{"compound": "SrRu2As2", "space_group": "No. 139", "system": "(100)-oriented surface, slab thickness = 4.2 Å", "method": "GGA-PBE", "remark": "doubtful", "electronic DOS in a window of about ±0.2 eV centered on the Fermi energy [states/eV per atom]": 0.716}
{"compound": "Sn3GeO8", "space_group": "No. 121", "method": "PBE0@PBE", "calculated E_g [eV]": 3.25}
{"compound": "Hg2SSe", "space_group": "No. 156", "system": "neutral selenium-site vacancy, 36-atom simulation cell, with respect to the elemental phases", "method": "PET-MAD-S 1.6 (machine-learned potential)", "formation enthalpy [eV]": 1.93}
{"compound": "MgCdZnO3", "space_group": "No. 156", "system": "neutral cadmium-site vacancy, simulation box of 24 atoms", "method": "r²SCAN+D4", "total spin magnetic moment of the cell [μB]": 2, "maximum local spin moment [μB]": 0.267}
{"compound": "GePbSi2C3Sn", "space_group": "No. 6", "method": "MACE-MPA-0 (machine-learned potential)", "S-wave velocity of the polycrystalline material [km/s]": 2.568, "elastic Debye temperature θ_D [K]": 338.4}
{"compound": "KLiSnN2", "space_group": "No. 115", "method": "GGA-PBEsol", "lattice parameter a [Å]": 3.697, "lattice parameter c [Å]": 6.218}
{"compound": "2H-vanadium disulfide", "method": "LDA", "remark": "doubtful: it includes the strain energy of another functional's geometry", "formation energy from the elements [eV/atom]": -1.13}
{"compound": "nickel diantimonide", "space_group": "No. 58", "method": "GGA-PBE", "electronic DOS in a window of about ±0.2 eV centered on the Fermi energy [states/eV per atom]": 0.431}
{"compound": "In4PSb3", "space_group": "No. 115", "system": "neutral antisite antimony on the phosphorus sublattice, simulation box of 32 atoms", "method": "GGA-PBEsol", "average outward displacement of the defect's nearest neighbors [Å]": 0.191, "maximum displacement of a host atom from its unrelaxed position [Å]": 0.193}
{"compound": "Sc2GeSiO7", "space_group": "No. 8", "method": "r²SCAN", "remark": "doubtful: it includes the strain energy of another functional's geometry", "formation energy from the elements [eV/atom]": -3.13}
{"compound": "Hf3TiO8", "space_group": "No. 42", "system": "substitutional tantalum impurity at the hafnium site (8-fold site), substitution level 1/6", "method": "vdW-DF-cx", "maximum local spin moment [μB]": 0.431}
{"compound": "δ′-niobium nitride", "space_group": "No. 194", "system": "(10-10)-oriented surface, slab thickness = 12.8 Å", "method": "r²SCAN", "electron work function [eV]": 3.65, "expt.": "NbN (phase not stated): work function 3.92 eV"}